First-principles data

- CrV(PO4)2F2 in P-1: r2SCAN+U EFG V<sub>zz</sub> (Cr) 6.46 ×10²¹ V/m², η<sub>Q</sub>(Cr) 0.14, Cr quadrupolar coupling constant C<sub>Q</sub> (absolute value) 23.4 MHz, highest Cr NQR frequency 11.8 MHz, EFG V<sub>zz</sub> (V) 8.16 ×10²¹ V/m², η<sub>Q</sub>(V) 0.19
- Hf2TiNi2Pd2P4 in Pm: r²SCAN EFG V<sub>zz</sub> (Ti) -2.31 ×10²¹ V/m², η<sub>Q</sub>(Ti) 0.31, Ti quadrupolar coupling constant C<sub>Q</sub> (absolute value) 13.8 MHz, highest Ti NQR frequency 2.92 MHz
- Sr<sub>2</sub>AgHfS<sub>5</sub> in Cmc2<sub>1</sub>: r²SCAN EFG V<sub>zz</sub> (Ag) -8.28 ×10²¹ V/m², η<sub>Q</sub>(Ag) 0.31, EFG V<sub>zz</sub> (Hf) -10.1 ×10²¹ V/m², η<sub>Q</sub>(Hf) 0.57, Hf quadrupolar coupling constant C<sub>Q</sub> (absolute value) 819 MHz, highest Hf NQR frequency 170 MHz
- TiPdPtCu in I-4m2: r²SCAN EFG V<sub>zz</sub> (Ti) -1.27 ×10²¹ V/m², η<sub>Q</sub>(Ti) 0.00, Ti quadrupolar coupling constant C<sub>Q</sub> (absolute value) 7.58 MHz, highest Ti NQR frequency 1.62 MHz, EFG V<sub>zz</sub> (Pd) 4.41 ×10²¹ V/m², η<sub>Q</sub>(Pd) 0.00
- Ni9RuAl2 in P4/mmm: r²SCAN EFG V<sub>zz</sub> (Ru) 1.25 ×10²¹ V/m², η<sub>Q</sub>(Ru) 0.00, Ru quadrupolar coupling constant C<sub>Q</sub> (absolute value) 13.9 MHz, highest Ru NQR frequency 4.18 MHz, EFG V<sub>zz</sub> (Al) 0.01 ×10²¹ V/m²
- Ag<sub>2</sub>Au<sub>3</sub> in I4/mmm: r²SCAN EFG V<sub>zz</sub> (Ag) -2.32 ×10²¹ V/m², η<sub>Q</sub>(Ag) 0.00
- CsCdRuBr<sub>6</sub> in C2: r2SCAN+rVV10 EFG V<sub>zz</sub> (Cd) 2.21 ×10²¹ V/m², η<sub>Q</sub>(Cd) 0.47, EFG V<sub>zz</sub> (Ru) 16.6 ×10²¹ V/m², η<sub>Q</sub>(Ru) 0.38, Ru quadrupolar coupling constant C<sub>Q</sub> (absolute value) 184 MHz, highest Ru NQR frequency 53.8 MHz
- La<sub>7</sub>CoAu<sub>2</sub> in C2/c: r²SCAN EFG V<sub>zz</sub> (Co) 10.4 ×10²¹ V/m², η<sub>Q</sub>(Co) 0.27, Co quadrupolar coupling constant C<sub>Q</sub> (absolute value) 105 MHz, highest Co NQR frequency 22.4 MHz
- layered perovskite BaLa<sub>2</sub>In<sub>2</sub>O<sub>7</sub>: r²SCAN EFG V<sub>zz</sub> (Ba) -12.8 ×10²¹ V/m², η<sub>Q</sub>(Ba) 0.42, Ba quadrupolar coupling constant C<sub>Q</sub> (absolute value) 73.0 MHz, highest Ba NQR frequency 37.6 MHz, EFG V<sub>zz</sub> (La) 9.12 ×10²¹ V/m², η<sub>Q</sub>(La) 0.73
- Mg<sub>2</sub>Au<sub>3</sub>In in P4/mmm: r²SCAN EFG V<sub>zz</sub> (Mg) 0.27 ×10²¹ V/m², η<sub>Q</sub>(Mg) 0.00, Mg quadrupolar coupling constant C<sub>Q</sub> (absolute value) 1.28 MHz, highest Mg NQR frequency 0.384 MHz, EFG V<sub>zz</sub> (In) -4.71 ×10²¹ V/m², η<sub>Q</sub>(In) 0.00
- NdPd₂Si₂ in I4/mmm: r²SCAN EFG V<sub>zz</sub> (Pd) 1.26 ×10²¹ V/m², η<sub>Q</sub>(Pd) 0.00, Pd quadrupolar coupling constant C<sub>Q</sub> (absolute value) 20.1 MHz, highest Pd NQR frequency 6.04 MHz, EFG V<sub>zz</sub> (Si) 1.33 ×10²¹ V/m², η<sub>Q</sub>(Si) 0.00
- Cu3TiSe4 in P-43m: r²SCAN EFG V<sub>zz</sub> (Cu) -0.68 ×10²¹ V/m², η<sub>Q</sub>(Cu) 0.00, Cu quadrupolar coupling constant C<sub>Q</sub> (absolute value) 3.63 MHz, highest Cu NQR frequency 1.82 MHz, EFG V<sub>zz</sub> (Ti) 0.00 ×10²¹ V/m², EFG V<sub>zz</sub> (Se) -13.5 ×10²¹ V/m²
- Sc₄CoRhCu₂ in R-3m: r²SCAN EFG V<sub>zz</sub> (Co) 0.61 ×10²¹ V/m², η<sub>Q</sub>(Co) 0.00, Co quadrupolar coupling constant C<sub>Q</sub> (absolute value) 6.18 MHz, highest Co NQR frequency 1.32 MHz, EFG V<sub>zz</sub> (Rh) -1.08 ×10²¹ V/m², η<sub>Q</sub>(Rh) 0.00
- Rb<sub>2</sub>MnO<sub>3</sub> in Cmcm: r2SCAN+U EFG V<sub>zz</sub> (Rb) -4.82 ×10²¹ V/m², η<sub>Q</sub>(Rb) 0.19, Rb quadrupolar coupling constant C<sub>Q</sub> (absolute value) 15.6 MHz, highest Rb NQR frequency 7.83 MHz, EFG V<sub>zz</sub> (Mn) 5.15 ×10²¹ V/m², η<sub>Q</sub>(Mn) 0.20
- C7H6ClNO2 in P-1: r2SCAN+rVV10 EFG V<sub>zz</sub> (N) -9.47 ×10²¹ V/m², η<sub>Q</sub>(N) 0.17, N quadrupolar coupling constant C<sub>Q</sub> (absolute value) 4.68 MHz, highest N NQR frequency 3.71 MHz, EFG V<sub>zz</sub> (Cl) 34.1 ×10²¹ V/m², η<sub>Q</sub>(Cl) 0.18
- ZrPt<sub>3</sub>Zn<sub>2</sub> in P-3m1: r²SCAN EFG V<sub>zz</sub> (Zr) -4.55 ×10²¹ V/m², η<sub>Q</sub>(Zr) 0.00, Zr quadrupolar coupling constant C<sub>Q</sub> (absolute value) 19.4 MHz, highest Zr NQR frequency 5.81 MHz
- AgCd2IO6 in R3: r²SCAN EFG V<sub>zz</sub> (Ag) 4.97 ×10²¹ V/m², η<sub>Q</sub>(Ag) 0.00, EFG V<sub>zz</sub> (I) 1.20 ×10²¹ V/m², η<sub>Q</sub>(I) 0.00, I quadrupolar coupling constant C<sub>Q</sub> (absolute value) 20.0 MHz, highest I NQR frequency 5.99 MHz
- In<sub>2</sub>GaAlSe<sub>6</sub> in C2/c: r2SCAN+rVV10 EFG V<sub>zz</sub> (In) 9.64 ×10²¹ V/m², η<sub>Q</sub>(In) 0.15, In quadrupolar coupling constant C<sub>Q</sub> (absolute value) 180 MHz, highest In NQR frequency 29.9 MHz, EFG V<sub>zz</sub> (Ga) -2.03 ×10²¹ V/m², η<sub>Q</sub>(Ga) 0.39
- LaScS<sub>3</sub> in Pnma: r²SCAN EFG V<sub>zz</sub> (La) -4.34 ×10²¹ V/m², η<sub>Q</sub>(La) 0.51, La quadrupolar coupling constant C<sub>Q</sub> (absolute value) 21.6 MHz, highest La NQR frequency 4.51 MHz, EFG V<sub>zz</sub> (Sc) -2.15 ×10²¹ V/m², η<sub>Q</sub>(Sc) 0.87
- Sc4N2Te3 in Pnma: r²SCAN EFG V<sub>zz</sub> (N) -1.43 ×10²¹ V/m², η<sub>Q</sub>(N) 0.22, N quadrupolar coupling constant C<sub>Q</sub> (absolute value) 0.705 MHz, highest N NQR frequency 0.568 MHz
- Y<sub>2</sub>ScAl<sub>6</sub> in P6/mmm: r²SCAN EFG V<sub>zz</sub> (Al) 1.99 ×10²¹ V/m², η<sub>Q</sub>(Al) 0.46, Al quadrupolar coupling constant C<sub>Q</sub> (absolute value) 7.06 MHz, highest Al NQR frequency 2.04 MHz
- TbPd₂Ge₂ in I4/mmm: r²SCAN EFG V<sub>zz</sub> (Pd) 1.84 ×10²¹ V/m², η<sub>Q</sub>(Pd) 0.00, Pd quadrupolar coupling constant C<sub>Q</sub> (absolute value) 29.4 MHz, highest Pd NQR frequency 8.83 MHz, EFG V<sub>zz</sub> (Ge) 4.56 ×10²¹ V/m², η<sub>Q</sub>(Ge) 0.00
- Sc<sub>3</sub>HfZn<sub>4</sub> in P4/mmm: r²SCAN EFG V<sub>zz</sub> (Hf) 6.38 ×10²¹ V/m², η<sub>Q</sub>(Hf) 0.00, Hf quadrupolar coupling constant C<sub>Q</sub> (absolute value) 520 MHz, highest Hf NQR frequency 111 MHz
- Na<sub>3</sub>FeO<sub>3</sub> in P2<sub>1</sub>/c: r2SCAN+U EFG V<sub>zz</sub> (Fe) -6.71 ×10²¹ V/m², η<sub>Q</sub>(Fe) 0.49
- CaYNi<sub>2</sub>As<sub>2</sub> in P-3m1: r²SCAN EFG V<sub>zz</sub> (Ni) 2.42 ×10²¹ V/m², η<sub>Q</sub>(Ni) 0.00, Ni quadrupolar coupling constant C<sub>Q</sub> (absolute value) 9.49 MHz, highest Ni NQR frequency 4.75 MHz, EFG V<sub>zz</sub> (As) -1.26 ×10²¹ V/m², η<sub>Q</sub>(As) 0.00
- RbLaTeSe in R3m: r2SCAN+rVV10 EFG V<sub>zz</sub> (Rb) -3.03 ×10²¹ V/m², η<sub>Q</sub>(Rb) 0.00, Rb quadrupolar coupling constant C<sub>Q</sub> (absolute value) 9.77 MHz, highest Rb NQR frequency 4.88 MHz, EFG V<sub>zz</sub> (La) 3.63 ×10²¹ V/m², η<sub>Q</sub>(La) 0.00
- CsLiMnTe<sub>2</sub> in I-4m2: r2SCAN+rVV10 EFG V<sub>zz</sub> (Cs) -2.23 ×10²¹ V/m², η<sub>Q</sub>(Cs) 0.00, Cs quadrupolar coupling constant C<sub>Q</sub> (absolute value) 0.185 MHz, highest Cs NQR frequency 0.040 MHz, EFG V<sub>zz</sub> (Li) 0.00 ×10²¹ V/m², EFG V<sub>zz</sub> (Mn) 1.28 ×10²¹ V/m²
- BaSr<sub>2</sub>InN in P4/mmm: r2SCAN+rVV10 EFG V<sub>zz</sub> (N) 0.60 ×10²¹ V/m², η<sub>Q</sub>(N) 0.03, N quadrupolar coupling constant C<sub>Q</sub> (absolute value) 0.294 MHz, highest N NQR frequency 0.223 MHz
- AcCdSbO in P4/nmm: r²SCAN EFG V<sub>zz</sub> (Ac) 30.1 ×10²¹ V/m², η<sub>Q</sub>(Ac) 0.00, EFG V<sub>zz</sub> (Cd) -2.53 ×10²¹ V/m², η<sub>Q</sub>(Cd) 0.00, EFG V<sub>zz</sub> (Sb) 7.86 ×10²¹ V/m², η<sub>Q</sub>(Sb) 0.00
- HfZrTiNi<sub>2</sub>Pd<sub>2</sub>As<sub>4</sub> in Pm: r²SCAN EFG V<sub>zz</sub> (Hf) 12.5 ×10²¹ V/m², η<sub>Q</sub>(Hf) 0.60, Hf quadrupolar coupling constant C<sub>Q</sub> (absolute value) 1015 MHz, highest Hf NQR frequency 209 MHz, EFG V<sub>zz</sub> (Zr) -2.61 ×10²¹ V/m², η<sub>Q</sub>(Zr) 0.61
- MgPdSi<sub>2</sub> in P2<sub>1</sub>/m: r²SCAN EFG V<sub>zz</sub> (Mg) 0.93 ×10²¹ V/m², η<sub>Q</sub>(Mg) 0.27, Mg quadrupolar coupling constant C<sub>Q</sub> (absolute value) 4.47 MHz, highest Mg NQR frequency 1.32 MHz, EFG V<sub>zz</sub> (Pd) -9.30 ×10²¹ V/m², η<sub>Q</sub>(Pd) 0.11
- Hf<sub>2</sub>PN in P6<sub>3</sub>/mmc: r²SCAN EFG V<sub>zz</sub> (N) -0.25 ×10²¹ V/m², η<sub>Q</sub>(N) 0.00, N quadrupolar coupling constant C<sub>Q</sub> (absolute value) 0.122 MHz, highest N NQR frequency 0.092 MHz